r²SCAN+rVV10 on r²SCAN geometries run on NH2- and NH-terminated a-Si3N4 (rearranged structure), one impact of a neutral 35 eV Ar atom, incident along the normal, aimed at a point 0.1 Å from the highest Si atom, on a line that passes 0.60 Å from H 0.7 Å above the top and 0.66 Å from N at the top, slab at 0 K, at the moment of the greatest force on the projectile (remark: not checked against measurements; one trajectory, not a mean; a learned potential made the glass) finished: potential energy (relative to the slab at rest and the projectile far away) = 9.96 eV
HSE06-D3(BJ)//r²SCAN+rVV10 with a CCSD(T) cluster correction run on α-cristobalite SiO2(101) with 4.9 single silanols per nm², reaction O-H* + SiH2Me2 → O-SiHMe2* + H2 (first ligand exchange), 1.63 nm² cell (remark: r2SCAN+rVV10 missed its lab check on barriers) finished: activation barrier (from the adsorbed state) = 1.79 eV, transition-state energy (relative to the separated reactants) = 1.39 eV, reverse barrier (from the adsorbed products) = 2.75 eV, overall barrier (largest rise from any state to a later one, desorption included) = 1.79 eV
r²SCAN ΔSCF on HSE06 geometries run on amorphous Al2O3 on amorphous SiO2, Al atom (bonded to 5 O at 1.81 to 2.01 Å; 4.0 Å from the defect's centre; at the interface) at an O vacancy with added 2 H (charge +4; 1.4 Å into the amorphous Al2O3 from the interface) in a stack (remark: atoms' shifts narrowly missed their lab check; one small model of the interface; includes a wider rearrangement of the stack; an unsure alignment; the passivant doesn't stay bonded at the defect; the frozen core made Al's shifts 12% off in test molecules) finished: core-level Al 2p binding-energy shift (relative to the same atom without the defect) = 3.19 eV
ωB97M-V/SMD//B3LYP-D4 run on the aqueous cleavage of the Si-O bond of Si(CH3)3-OSiH3 (a cluster model of a low-k organosilicate) by H3PO4 with H3O⁺, 3 further explicit waters, etchant at 1 mol/L, its parts already together, direct path with no adduct (remark: this method missed its lab check) finished: Gibbs energy of the product complex relative to the separated reactants (25 °C) = 27.4 kJ/mol
r²SCAN+rVV10 with HSE06 band edges run on GaAlSb2 (P-4m2, no. 115), As-on-Al substitution (AsAl), an ordered alloy, with the pure elements as reservoirs (remark: not checked against measurements) finished: formation energy with Fermi level in mid gap = 1.76 eV, most stable charge with Fermi level in mid gap = 1 e
GGA-PBEsol run on 3-atom Rh cluster on θ-TaN(0001) with a full layer of NH in the sites of the next N, lowest form found, unreacted with the surface (remark: the same calculation in r2SCAN+rVV10 missed its lab check; an idealized termination) finished: energy per atom relative to the bulk metal = 2.25 eV, binding energy per atom against free atoms (positive if bound) = 4.43 eV
r²SCAN on HSE06 geometries run on anatase TiO2, Al-on-Ti substitution next to a N-on-O substitution (AlTi–NO), charge +1, spin 1/2, about Cs symmetry, nucleus: O with 1 N at 1.33 Å and 2 Ti at 2.02 to 2.16 Å, 1.33 Å from the atom with the most spin finished: quadrupole coupling eQVzz/h of ¹⁷O = -9.83 MHz, net spin on the atom (in its Voronoi cell) = 0.286 electrons
ωB97M-V/SMD//B3LYP-D4 run on first intermediate in the aqueous cleavage of the Si-Sb bond of Si(OH)3-SbH2 (a cluster model of antimony-doped silicon) by F⁻, 3 further explicit waters, etchant at 1 mol/L, associative path; at this point: adduct finished: Si-Sb Wiberg bond order (bond to the leaving group) = 0.49, intrinsic atomic orbital charge on the central Si = 1.77 e, intrinsic atomic orbital charge on the leaving Sb = -0.30 e, Si-F Wiberg bond order (new bond) = 0.51